{"formula": "MeSH adsorbed on α-cristobalite SiO2(101) with 2.4 OSiMe3 and 2.4 OH per nm²", "case": "adsorbed without dissociation, 0.61/nm²", "xc": "r²SCAN+rVV10", "remark": "distant slab atoms move, so it may depend on the cell's size; one of several forms of this termination", "net atoms-in-molecules (Bader) charge on the adsorbate [e]": 0.05, "vacuum level shift ΔE_vac due to adsorption [eV]": -0.14}
{"formula": "bare Mo(110) versus β-Si3N4(0001) with 6.0 OH and 6.0 NH per nm²", "case": "initial uptake of MoCl5 after the inhibitor acetylacetone (enol) (100 Pa; a full layer wherever it stays), precursor gas at 10 Pa", "xc": "transition-state theory on rev-vdW-DF2//r²SCAN+rVV10 (no better than guessing on published processes)", "remark": "this method missed its lab check on sticking probabilities; first steps on ideal surfaces, not a film's selectivity; the limits are for a further step that takes 1 s or no time; the slab has a lower form; this approach missed its lab check on selectivity; uptake on Mo(110) is rough; uptake on hydroxylated Si3N4 may be too high", "lower end of the estimated range of log10 of the Mo(110) versus hydroxylated Si3N4 uptake-rate ratio at 250 °C": -1.5, "lower end of the estimated range of log10 of the Mo(110) versus hydroxylated Si3N4 uptake-rate ratio at 400 °C": -4.2, "lower end of the estimated range of log10 of the Mo(110) versus hydroxylated Si3N4 uptake-rate ratio at 550 °C": -5.9, "upper-bound estimate of the decadic logarithm of the uptake-rate ratio of Mo(110) to hydroxylated Si3N4 at 250 °C": 6.5, "upper-bound estimate of the decadic logarithm of the uptake-rate ratio of Mo(110) to hydroxylated Si3N4 at 400 °C": 2.3, "upper-bound estimate of the decadic logarithm of the uptake-rate ratio of Mo(110) to hydroxylated Si3N4 at 550 °C": 1.8}
{"formula": "the reaction CH3NH* → CH3N* + H* on Ir(111)", "xc": "rev-vdW-DF2", "remark": "this method missed its lab check", "reaction barrier measured from the adsorbed reactant [eV]": 0.90}
{"formula": "polar orthorhombic (Pca2_1) HfO2, Al on 6.25% of cation sites, Ce on 3.12% of cation sites, compensating O vacancies on 1.56% of O sites", "case": "0 GPa, Hf29Al2CeO63 quasirandom supercell, single configuration, single domain, 1-axis on the long axis, 3-axis on the polarization vector as defined from cubic fluorite", "xc": "DFT (r2SCAN)", "remark": "not checked against measurements", "e33 piezoelectric coefficient [C/m²]": -1.41, "e31 piezoelectric coefficient [C/m²]": -1.72, "e32 piezoelectric coefficient [C/m²]": -1.39, "e15 piezoelectric coefficient [C/m²]": -0.23, "e24 piezoelectric coefficient [C/m²]": 0.69}
{"formula": "aluminum arsenide (AlAs)", "case": "Cu interstitial defect, in the lowest-energy configuration along its migration path", "xc": "DFT (PBEsol)", "remark": "not checked against measurements", "V_rel (q = +1, EF = VBM) [Å³]": 5.4, "Ω_rel for q = +1 with EF at the conduction-band minimum [Å³]": 1.7}
{"formula": "bare Co(0001) surface", "case": "reaction Zr(NMe2)4 → C8H23N4Zr* + H* (by C-H scission; Zr(NMe2)4 = tetrakis(dimethylamido)zirconium), lateral cell area: 0.84 nm²", "xc": "r²SCAN+rVV10", "remark": "crowded by its periodic images", "Bader net atomic charge of the reacting C at the saddle point [e]": 0.32, "Bader net atomic charge of the reacting H at the saddle point [e]": -0.16}
{"formula": "AlF3 (amorphous)", "case": "reaction Al(CH3)2* + F* + CH4(g) → Al(CH3)3* + HF(g) at a top Al atom (originally bonded to 5 F), lateral cell area of 1.39 nm²", "xc": "HSE06-D3(BJ)//r²SCAN+rVV10", "remark": "not checked against measurements; a state may be metastable; one site of one small amorphous model", "ligand-uptake reaction energy [eV]": 2.82}
{"formula": "Os", "sg": "P63/mmc", "case": "I2 stacking fault on (0001), under 2% compressive biaxial strain in the plane", "xc": "RPBE on r²SCAN geometries", "remark": "not checked against measurements", "fault energy per unit area [mJ/m²]": 625}
{"formula": "isolated Na atom on defective free-standing ML GaS (one V_S, upper face)", "case": "at the top of the penetration barrier", "xc": "r²SCAN+rVV10", "z (mid-plane of the sheet = 0) [Å]": -1.48, "Bader charge of Na [e]": 0.82, "site-projected moment of Na (Hirshfeld scheme) [Bohr magnetons]": 0.03, "N↑ − N↓ [Bohr magnetons]": 1, "closest Na–S distance [Å]": 2.42, "closest Na–Ga distance [Å]": 2.52}
{"formula": "electron-impact ion-pair formation from gas-phase MoO2 giving MoO⁺ and O⁻", "xc": "CCSD(T)//ωB97X-D3(BJ)", "remark": "not checked against measurements; some of this molecule's thresholds have a large triples correction; a ground state's spin is unsure", "Eth (thermochemical, 0 K) [eV]": 12.49}
{"formula": "amorphous InGaZnO4 with a low mass density of 5.53 g cm⁻³", "case": "H atom (neighbours Ga at 1.67 Å (which has 4 O), Ga at 1.97 Å (4 O); nearest O at 2.48 and 2.58 Å) at interstitial H (charge -1; as H on metal; nearest metals Ga at 1.7 Å, Ga at 2.0 Å, Zn at 2.9 Å, Ga at 2.9 Å and Ga at 3.4 Å)", "xc": "HSE06 on r²SCAN geometries", "remark": "such values missed their lab check, which had only other elements; a learned potential made the glass; usually not the lowest form at this charge; includes a lasting rearrangement of the glass", "²H C_Q [MHz]": 0.071, "asymmetry ηQ of the quadrupole coupling tensor": 0.02}
{"formula": "fluorinated β-phase Ga2O3(010) with 11.6 F per square nanometre", "case": "reaction Ga* + F* + Si(CH3)3(OCH3)(g) → Ga(OCH3)* + SiF(CH3)3(g) at a top Ga atom (originally bonded to 3 F and 2 O), lateral cell area of 1.37 nm²", "xc": "RPBE//r²SCAN+rVV10", "remark": "not checked against measurements; the surface is metastable, as it has a lower form", "ligand-uptake reaction energy [eV]": -0.57}
{"formula": "freestanding HfO2 membrane with (010) faces and 6 cation layers, derived from the polar oIII polymorph (Pca2_1)", "case": "polar axis [001], HF-covered surfaces (2 HF/26 Å² each)", "xc": "r²SCAN+rVV10", "remark": "not checked against measurements", "⟨q_Bader⟩ of cations in cation layer 1 (surface layer = 1, average of both faces) [e]": 2.70, "⟨q_Bader⟩ of cations in cation layer 2 (surface layer = 1, average of both faces) [e]": 2.66, "⟨q_Bader⟩ of cations in cation layer 3 (surface layer = 1, average of both faces) [e]": 2.66}
{"formula": "β-Si3N4(0001) with mixed OH/NH termination (6.0 and 6.0 groups per nm², respectively)", "case": "reaction O-H* + Hf(NMe2)4 → O-Hf(NMe2)3* + HNMe2 (Hf(NMe2)4 = tetrakis(dimethylamido)hafnium), 1.50 nm² surface unit cell, gas-phase pressure of 10 Pa", "xc": "transition-state theory on r²SCAN+rVV10", "remark": "this method missed its lab check on sticking probabilities; a lower path may exist; the slab has a lower form", "log10 of the reverse rate constant in s⁻¹ at 250 °C": 7.3, "log10 of the reaction probability at 250 °C": 0.0}
{"formula": "gas-phase reaction Al(acac)3 + H2O → Al(OH)(acac)2 + Hacac", "case": "acac: acetylacetonato", "xc": "transition-state theory on r²SCAN-D4//ωB97M-V", "remark": "not checked against measurements; the saddle lies below the separated products; the barrier from the reactants' complex may be much higher", "log10 of the pseudo-first-order rate constant in s⁻¹ at 100 Pa of co-reactant and 200 °C": -6.5, "log10 of the pseudo-first-order rate constant in s⁻¹ at 100 Pa of co-reactant and 300 °C": -4.9, "log10 of the pseudo-first-order rate constant in s⁻¹ at 100 Pa of co-reactant and 400 °C": -3.8}
{"formula": "HfO2/SiO2 gate stack on Si(110)", "case": "Si atom (bonded to 3 Si at 2.33 to 2.36 Å; 0.0 Å from the defect's centre; 0.4 Å into the Si from the Si/SiO2 interface at the channel's upper face) at a Si dangling bond (backed by three Si, a centre of the Pb family) (charge -1; 0.4 Å into the Si from the Si/SiO2 interface at the channel's upper face) in a stack", "xc": "PBEsol ΔSCF on HSE06 geometries", "remark": "atoms' shifts narrowly missed their lab check; one small model of the interface; the frozen core made Si's shifts 12% too large in test molecules", "Si 2p core-level shift (CLS) referenced to the same atom in the defect-free cell [eV]": -1.21, "Si 2p binding-energy shift excluding final-state screening, vs. the same atom with no defect [eV]": -0.95, "final-state contribution to the Si 2p core-level shift relative to the same atom without the defect [eV]": -0.26}